Computed values

crystal	case	theory	remark	saddle-point energy relative to the initial site, ZPE not included [eV]
Si diffusion from a deeper to a shallower site at Al/Ni-terminated NiAl(110)	1.4 Si·nm⁻², most stable 2.15–4.3 Å subsurface site → most stable surface site	RPBE on rescaled rev-vdW-DF2 geometries	not checked against measurements; metastable, as a structure with a displaced host atom lies over 1 eV lower; not the effective barrier, as the route passes a lower minimum that would trap the atom	0.06
inward diffusion of H at the Si-terminated hexagonal MoSi2(10-11) surface	1.4 H atoms/nm², from its most stable site up to 2.15 Å deep to that 2.15 to 4.3 Å deep	rev-vdW-DF2	not checked against measurements; not the effective barrier, as the route passes a lower minimum that would trap the atom	0.44